Computed values

[r²SCAN] La₂TiAu₄O₂ (Pnma): crystal density = 10.73 g cm⁻³, decomposition energy ΔEd (compound minus competing phases) = 38 meV per atom, E_coh = 5.29 eV atom⁻¹, total density of states (TDOS) at EF = 0.50 per eV per atom
[r²SCAN] Li5SbSe (I41md): crystal density = 3.10 g cm⁻³, decomposition energy ΔEd (compound minus competing phases) = 61 meV per atom, E_coh = 2.83 eV atom⁻¹
[r2SCAN+U+rVV10] InCrBr₇ (P1̄): crystal density = 4.51 g cm⁻³, decomposition energy ΔEd (compound minus competing phases) = 11 meV per atom
[r2SCAN+rVV10] NaZrON (Pmmn): crystal density = 4.87 g cm⁻³, E_coh = 5.93 eV atom⁻¹
[r²SCAN] La₇B (R3̄): crystal density = 5.88 g cm⁻³, E_coh = 4.16 eV atom⁻¹
[r²SCAN] Ru₃Rh (P6₃/mmc): crystal density = 12.41 g cm⁻³, decomposition energy ΔEd (compound minus competing phases) = 44 meV per atom, E_coh = 6.05 eV atom⁻¹, total density of states (TDOS) at EF = 0.84 per eV per atom
[r²SCAN] MnMoO(PO4) (C2/c): crystal density = 4.49 g cm⁻³, decomposition energy ΔEd (compound minus competing phases) = 88 meV per atom, E_coh = 5.43 eV atom⁻¹
[r2SCAN+rVV10] Mn₄Fe₃Sb₃ (R3m): crystal density = 7.20 g cm⁻³, decomposition energy ΔEd (compound minus competing phases) = 52 meV per atom, E_coh = 3.80 eV atom⁻¹, total density of states (TDOS) at EF = 0.51 per eV per atom
[r²SCAN] Rb5ZnGeBr3 (Cmcm): crystal density = 3.34 g cm⁻³, decomposition energy ΔEd (compound minus competing phases) = 66 meV per atom, E_coh = 2.51 eV atom⁻¹
[r²SCAN] BaInAlSi (I4/mmm): crystal density = 4.21 g cm⁻³, decomposition energy ΔEd (compound minus competing phases) = 208 meV per atom, E_coh = 3.44 eV atom⁻¹, total density of states (TDOS) at EF = 0.48 per eV per atom
[r²SCAN] K3LiSiO4 (P21/c): crystal density = 2.63 g cm⁻³, decomposition energy ΔEd (compound minus competing phases) = -14 meV per atom, E_coh = 4.57 eV atom⁻¹
[r²SCAN] Rh₅AuC₄ (P1̄): crystal density = 9.94 g cm⁻³, decomposition energy ΔEd (compound minus competing phases) = 77 meV per atom, E_coh = 6.03 eV atom⁻¹, total density of states (TDOS) at EF = 0.75 per eV per atom
[r²SCAN] Pa₂Ti₂Sn₄O₁₃ (P1): crystal density = 6.30 g cm⁻³, decomposition energy ΔEd (compound minus competing phases) = 86 meV per atom, E_coh = 6.11 eV atom⁻¹
[r²SCAN] MnPdGe₂ (P2₁/m): crystal density = 8.11 g cm⁻³, decomposition energy ΔEd (compound minus competing phases) = 66 meV per atom, E_coh = 4.01 eV atom⁻¹, total density of states (TDOS) at EF = 0.35 per eV per atom
[r2SCAN+rVV10] Lu₂In₃P₅ (R3m): crystal density = 5.92 g cm⁻³, decomposition energy ΔEd (compound minus competing phases) = 163 meV per atom, E_coh = 4.26 eV atom⁻¹, total density of states (TDOS) at EF = 0.05 per eV per atom
[optB86b-vdW] Ba₅Sb₂Te₄ (R3̄m): crystal density = 5.31 g cm⁻³, decomposition energy ΔEd (compound minus competing phases) = 30 meV per atom, total density of states (TDOS) at EF = 0.08 per eV per atom
[r2SCAN+rVV10] PtSbPS4 (C2/m): crystal density = 4.89 g cm⁻³, E_coh = 3.78 eV atom⁻¹
[r2SCAN+rVV10] Ti₂RuO₇ (P4₂/mnm): crystal density = 4.60 g cm⁻³, decomposition energy ΔEd (compound minus competing phases) = 105 meV per atom, E_coh = 5.95 eV atom⁻¹
[r2SCAN+U] Ca₄TiO₅ (C2/m): crystal density = 3.66 g cm⁻³, decomposition energy ΔEd (compound minus competing phases) = 62 meV per atom
[r²SCAN] Zn₃GaN₃ (P2₁/c): crystal density = 6.31 g cm⁻³, decomposition energy ΔEd (compound minus competing phases) = 35 meV per atom, E_coh = 3.26 eV atom⁻¹
[r2SCAN+U] Ni-lizardite (Ni₃Si₂O₅(OH)₄): crystal density = 3.57 g cm⁻³, decomposition energy ΔEd (compound minus competing phases) = -13 meV per atom
[r²SCAN] BaMg₂In₂N₄ (P4/m): crystal density = 5.68 g cm⁻³, decomposition energy ΔEd (compound minus competing phases) = 24 meV per atom, E_coh = 3.85 eV atom⁻¹
[r2SCAN+U] CaCr2O4 (C2/m): crystal density = 4.23 g cm⁻³, decomposition energy ΔEd (compound minus competing phases) = 19 meV per atom [experiment: CaCr2O4 (phase not stated): density = 4.8 g/cm³ (pycnometry)]
[r²SCAN] SrHf2O5 (Cmmm): crystal density = 7.93 g cm⁻³, decomposition energy ΔEd (compound minus competing phases) = 106 meV per atom, E_coh = 7.19 eV atom⁻¹